Simulation summary

amorphous SiO2 with 4.1 OH per nm², reaction O-H* + Hf(NEtMe)4 → O-Hf(NEtMe)3* + HNEtMe (with further changes of bonds; Hf(NEtMe)4 = tetrakis(ethylmethylamido)hafnium), 1.45 nm² cell, gas at 10 Pa by transition-state theory on HSE06-D3(BJ)//r2SCAN+rVV10 (remark: r2SCAN+rVV10 missed its lab check on sticking probabilities; an upper limit; no saddle was found; one patch of a glass that a learned potential made; other bonds change too; the slab has a lower form) -> log10 of the net rate per site in s⁻¹ at 150 °C, ignoring competing reactions 4.1, log10 of the net rate per site in s⁻¹ at 250 °C, ignoring competing reactions 4.1, log10 of the net rate per site in s⁻¹ at 350 °C, ignoring competing reactions 4.0, log10 of the net rate per site in s⁻¹ at 450 °C, ignoring competing reactions 4.0
single gas-phase pair of neutral Ti and Te atoms, different orbitals for different spins, lowest state found by scalar-relativistic r2SCAN -> ⟨S²⟩ at 1.2 Å 6.03, ⟨S²⟩ at 1.3 Å 6.02, ⟨S²⟩ at 1.4 Å 6.03, ⟨S²⟩ at 1.5 Å 2.02, ⟨S²⟩ at 1.6 Å 2.02, ⟨S²⟩ at 1.8 Å 2.03
Mg-alloyed SrTiO3 perovskite with 1 Mg on the Sr sublattice per 4 formula units, stress-free, space group Pm, pseudocubic axes a ≤ b ≤ c, single domain at 0 K and fixed strain by DFT-LDA (remark: the same calculation in r2SCAN+rVV10 missed its lab check; the cell is polar, so this may be a frozen ferroelectric's response; omits the quantum motion that keeps real SrTiO3 non-polar) -> b-axis large-signal dielectric constant κ for a ±1 MV/cm field swing 87.4, P(1 MV/cm) − P(0) along b 7.65 μC cm⁻², stored energy density at 1 MV/cm along the b axis 3.66 J/cm³
the aqueous oxidation of the Si-Si bond of SiH(OH)-SiH2 in the ring SiH(OH)(SiH2)3 (a cluster model of amorphous silicon) by peracetic acid, 3 further explicit waters, etchant at 1 mol/L, multistep oxidation by LC-ωPBE-D3(BJ)/SMD//B3LYP-D4 (remark: this method missed its lab check; in ωB97M-V/SMD it lies below a neighboring minimum, so is no barrier from that side) -> Gibbs free energy difference ΔG at 25 °C of transition state 1 (Si-O formation accompanied by H transfer) with respect to the sum of the isolated reactants 64.9 kJ/mol
single Cu adatom on Au(1 ML, pseudomorphic)/Ru(0001) by r2SCAN+rVV10 (remark: the added element's arrangement is assumed) -> distance to the closest Au atom at the transition state for the easiest surface hop 2.48 angstrom, z_TS − z_top(clean) for the lowest-barrier hop 1.96 angstrom, net Bader charge at the saddle point of the lowest-energy hopping path 0.30 e, magnitude of the adatom's Hirshfeld spin moment at the transition state of the lowest-barrier hop 0.00 μB
cubic RuAl (ruthenium aluminide) (Pm-3m), free-standing (110) nanofilm (thickness 1.9 nm), slab of 9 atomic layers, ordered N adlayer (7.9 atoms/nm²) on the top surface, 300 K, transport along [001] by PBEsol on rescaled r2SCAN geometries (remark: not checked against measurements) -> G_ball/W 25.8 G₀/nm, ballistic Landauer conductance per cross-sectional area G/A 1.05 ×10¹⁵ S/m², ballistic conductance per unit area relative to bulk 0.823, conductivity ratio σ/σ_bulk assuming equal, constant relaxation times 0.550
isolated Rh adatom on Rh(111) with 0.25 ML of Pd substituted into the surface layer by DFT (PBEsol) (remark: the same calculation in r2SCAN+rVV10 missed its lab check on metal adatoms; functionals disagree on its spin; the added element's arrangement is assumed) -> ΔE_ads from the free atom (negative = exothermic) -5.018 eV
a-Cu20Al80, liquid-quenched, without atomic vibrations by PBEsol + Kubo-Greenwood (remark: the same calculation in r2SCAN missed its lab check on glasses; a learned potential made the glass) -> residual electrical resistivity 25.0 μΩ cm
a-TiO2, reaction Ti-O + H2 → Ti-H + H-O of one molecule with one Ti-O bond, single 1.87 Å bond screened for a low-energy TS, first shell of attacked Ti: 5 O, of leaving O: 3 Ti at 101° and 124° to the bond, molecule at the site but not yet reacted by r2SCAN+rVV10 (remark: a learned potential made the glass; other bonds change too) -> interatomic distance from the attacked Ti center to the leaving-group O 1.91 angstrom, separation between the Ti under attack and the incoming molecule's attacking H 2.30 angstrom, H–H separation between the attacking and transferring atoms of the molecule 0.76 angstrom, distance of the transferred hydrogen atom from the leaving oxygen atom 2.04 angstrom
adsorbate-free Co (0001) facet, C atom (in C5MoO5; bonded to O and Mo; one of 2 alike) of reacted Mo(CO)6 (split into C5MoO5 (on Co) and CO (on Co)), surface coverage 1.19 nm⁻² by PBEsol ΔSCF on r2SCAN+rVV10 geometries (remark: its lab check passed, but had no case like this; other products may be lower) -> C 1s core-level binding energy relative to E_F (calibrated against one experimental peak) 285.77 eV
a-HfO2 (6.7 OH/nm²), inhibitor layer of butylamine (bound by BuNH2 + OH* → C4H10N* + H2O), cell footprint 1.19 nm² by HSE06-D3(BJ)//r2SCAN+rVV10 (remark: r2SCAN+rVV10 missed its lab check on layers' densities and losses; one patch of a glass that a learned potential made; the full layer is unfavourable at 200 °C and 100 Pa) -> reaction energy per molecule for raising the grafting density from 3.3 to 4.2 nm⁻² 0.30 eV, reaction energy per molecule for raising the grafting density from 4.2 to 5 nm⁻² 1.01 eV
pristine (100) surface of TiN, tetrakis(dimethylamido)hafnium adsorbed on a full inhibitor layer of acetic acid (bound by AcOH → C2H3O2* + ½ H2; 5.6 per nm²), less one molecule per cell,, A = 1.78 nm², P = 10 Pa by transition-state theory on r2SCAN+rVV10 (remark: not checked against measurements; its electronic state is in doubt; with estimated vibrations) -> log10(equilibrium coverage) of the molecularly adsorbed species at 250 °C, as a fraction of sites and with reactions neglected -4.4
the gas-phase reaction SnH3(OEt) → SnH3(OH) + C2H4 by ωB97M-V//PBE0-D3(BJ) (remark: not checked against measurements) -> single-step enthalpy barrier at 298 K 255.5 kJ/mol, activation Gibbs energy ΔG‡ at 298 K and 1 bar for a single step 252 kJ/mol, activation Gibbs energy ΔG‡ at 500 K and 1 bar for a single step 250 kJ/mol, activation Gibbs energy ΔG‡ at 700 K and 1 bar for a single step 247 kJ/mol
Al(CH3)2Cp adsorbed on Al/Rh-terminated RhAl(110) by RPBE//rev-vdW-DF2 (remark: the same calculation in rev-vdW-DF2 missed its lab check) -> formation energy (against Al(CH3)2Cp(g)) -0.51 eV, formation energy relative to Al(s), CH4(g) and H2(g) 7.30 eV
NH3-assisted oxidation by H2O2 in water of the Si-Ge bond in a SiH2(GeH3)-GeH3 cluster representing SiGe, 3 extra explicit H2O, preassociated etchant at 1 mol/L, multistep oxidation by ωB97M-V/C-PCM//B3LYP-D4 (remark: this method missed its lab check; the change with temperature is unreliable; ωB97M-V's barriers for Ge and SiGe are far above those from measured etch rates) -> lg(k/s⁻¹) per bond from Eyring theory at 80 °C and c(preassociated etchant) = 1 mol/L -3.2
hexagonal La3MgBi5 (P6_3/mcm), r2SCAN-optimized geometry by r2SCAN + Boltzmann transport with a constant mean free path (remark: this method missed its lab check; without dispersion, so weakly bound layers or chains may lie too far apart; the bands' parts of the mean Hall coefficient nearly cancel, so unequal scattering could change even its sign) -> Hall carrier density at 295 K from the absolute value of the average Hall coefficient 1.91 ×10²² cm⁻³, Hall mobility per nm of mean free path at 295 K 1.06 cm² V⁻¹ s⁻¹
amorphous Al2O3 with 7.2 OH per nm², reaction [C5H7O2]* + HfCl4 → Cl* + [C5H7O2]HfCl3* at a full inhibitor layer of acetylacetone (enol) (bound by Hacac + OH* → C5H7O2* + H2O; 3.6 per nm²), 1.11 nm² cell by r2SCAN+rVV10 (remark: not checked against measurements; an unconfirmed saddle; one patch of a glass that a learned potential made; the slab has a lower form) -> apparent barrier (transition state vs. separated reactants) -0.24 eV, activation energy E_a referenced to the adsorbed state 1.35 eV
In-Ga-Zn oxide (amorphous, 2:3:1 metal atomic ratio), H atom (neighbours Ga at 1.62 Å (which has 2 O), In at 2.08 Å (5 O), Zn at 2.25 Å (3 O); nearest O at 2.65 and 2.69 Å) at an O vacancy holding two H (charge 0; as two H on metals; the missing O was bonded to 2 In, 1 Ga and 1 Zn; nearest metals In at 1.8 Å, Ga at 2.1 Å, Zn at 2.4 Å, In at 2.4 Å and In at 3.4 Å) by DFT (r2SCAN) (remark: such values missed their lab check, which had only other elements; a learned potential made the glass) -> ²H NMR quadrupolar coupling parameter C_Q 0.070 MHz, quadrupolar asymmetry 0.29
aqueous [Co(NH2OH)(OH)(H2O)4]⁺, octahedral, quartet, ligand bound by 1 amine N, protonated at O on N; ligand, in any protonation state: hydroxylamine by ωB97M-V/SMD//B3LYP-D4 with no outer waters -> net atomic charge of cobalt from intrinsic atomic orbitals 1.39 e, partial charge of the coordinated NH2OH group in the intrinsic atomic orbital basis -0.02 e, mean net charge per inner-sphere water molecule in the intrinsic atomic orbital basis 0.08 e, net IAO charge on coordinated hydroxide -0.69 e, partial charge on the most positive H atom from intrinsic atomic orbital analysis 0.433 e, spin population at the Co center 2.77
gas-phase reaction Fe(PF3)3 → Fe(PF3)2 + PF3 by a collision-limit estimate on CCSD(T)//PBE0-D3(BJ) (remark: not checked against measurements; the program warned about an electronic state) -> log10 of the upper-bound first-order rate constant (s⁻¹) in the high-pressure limit at 200 °C 0.9, log10 of the upper-bound first-order rate constant (s⁻¹) in the high-pressure limit at 300 °C 4.1, log10 of the upper-bound first-order rate constant (s⁻¹) in the high-pressure limit at 400 °C 6.4
Mo_Ti in γ-TiAl(110) (Al termination, site depth 4.2 Å), indices given with respect to the four-atom unit cell by r2SCAN+rVV10 on rescaled rev-vdW-DF2 geometries (remark: the same calculation in rev-vdW-DF2 missed its lab check on pure metals; the slab may have a lower magnetic state) -> Mo_Ti defect formation energy with chemical potentials from solid Mo and solid Ti 0.30 eV
w-Ga0.917La0.083N with a 180° domain wall on (10-10), zigzag-type IDB*, one random solid-solution snapshot, N = 216 sites by LDA on r2SCAN+rVV10 geometries (remark: not checked against measurements) -> E_DW 230 mJ/m², average domain wall migration barrier per unit area for a one-step advance of a flat wall 537 mJ/m²
β-Si3N4(0001) surface with 6.0 NH2 groups and 6.0 NH groups per nm², etch step (*N)2(*NH)Si(OH) + H2O(g) → (*N)2Si(OH)2···*NH2 (H2O adding across the Si-N back bond (to *NH), with a neighbouring group of the surface as the proton's relay), computational cell spanning 1.50 nm² in the surface plane by r2SCAN+rVV10 -> ΔE_ZPE, adsorbed reactant to TS 0.01 eV, zero-point energy correction to the TS energy with respect to the isolated reactants 0.09 eV, ZPE correction to E_ads (before reaction) 0.08 eV, zero-point vibrational energy (ZPVE) contribution to the reaction energy from isolated reactants to product 0.16 eV
bixbyite In2O3 (Ia-3), S on O's site, net spin 1 μB at charge +1 and 0 μB at charge 0 by DD-r2SCAN (remark: one charge is never the lowest (negative U); such barriers missed their lab check, and real ones can be far lower) -> classical electron trapping barrier from configuration-coordinate potential energy curves, defect charge +1 before capture 0.06 eV, activation barrier for capture of an electron at charge +1, Marcus model 0.17 eV
Ta on W's site in free-standing monolayer 2H-WSe2 by r2SCAN+rVV10 (remark: depends on the cell's size; a lower bound, as the guest's own compounds aren't counted; not checked against measurements) -> formation energy of the neutral defect, W-rich, relative to body-centred cubic Ta -0.75 eV, formation energy of the neutral defect, Se-rich, relative to body-centred cubic Ta -2.37 eV
interstitial H in amorphous In-Ga-Zn oxide (In:Ga:Zn = 3:1:1), 168-atom sample no. 1, Fermi level at the conduction band minimum, against ½H2 by HSE06 (relaxed in HSE06) (remark: a learned potential made the glass; the activation energy is too high, to judge by measurements) -> formation plus migration energy for long-range diffusion, from the lowest-energy site, charge state +1 0.04 eV
gas-phase dissociative ionization e⁻ + SiMeI2 → SiMeI⁺ + I + 2 e⁻ by CCSD(T)//ωB97X-D3(BJ) (remark: not checked against measurements) -> minimum energy thermochemically required for the reaction at 0 K 10.14 eV
rhombohedral Ca2Pd3Ge (R-3m), r2SCAN-optimized geometry by PBEsol + Boltzmann transport with a constant mean free path (remark: the same calculation in r2SCAN missed its lab check) -> Hall carrier density at 295 K from the absolute value of the average Hall coefficient 2.51 ×10²² cm⁻³, Hall mobility per nm of mean free path at 295 K 1.28 cm² V⁻¹ s⁻¹
gas-phase dissociative electron attachment e⁻ + B(SiMe3)Cl2 → BCl2⁻ + SiMe3 by r2SCAN-D4//ωB97X-D3(BJ) (remark: not checked against measurements) -> minimum energy thermochemically required for the reaction at 0 K 2.42 eV
Ge-Si bond breaking by H2O in the water-solvated Ge(GeH3)(SiH3)(OH)-SiH3 cluster model of SiGe, extra explicit H2O: 3, medium: pure water, mechanism: direct with no adduct by ωB97M-V/SMD//B3LYP-D4 (remark: this method missed its lab check; ωB97M-V's barriers for Ge and SiGe are far above those from measured etch rates) -> gas-phase ΔE_el part of the activation Gibbs energy at 25 °C 144.6 kJ/mol, ΔΔG‡_solv (continuum model, 25 °C) -21.8 kJ/mol, zero-point correction to the Gibbs free energy barrier at 25 °C -2.1 kJ/mol, thermal enthalpy term ΔH‡_therm of the Gibbs energy of activation at 25 °C -0.2 kJ/mol, −TΔS‡ at 25 °C 45.4 kJ/mol
elementary step CH2CC* + * → CHCC* + H* on Mo(321) by harmonic transition-state theory on r2SCAN+rVV10//rev-vdW-DF2 (remark: the same calculation in rev-vdW-DF2 missed its lab check on barriers) -> log₁₀ of the forward rate constant k_f (s⁻¹) at 200 °C 8.4, log₁₀ of the forward rate constant k_f (s⁻¹) at 300 °C 9.2, log₁₀ of the forward rate constant k_f (s⁻¹) at 400 °C 9.8, log10 k_b (s⁻¹ per site, unit coverages) at 300 °C 2.9
wurtzite GaN with B on 8.33% of the cation sites, (0001) film at 0% biaxial strain, one quasi-random Ga44B4N48 cell, uniform polarization reversal through the layered hexagonal structure by DFT-LDA -> half the switched polarization along c 140.8 μC cm⁻²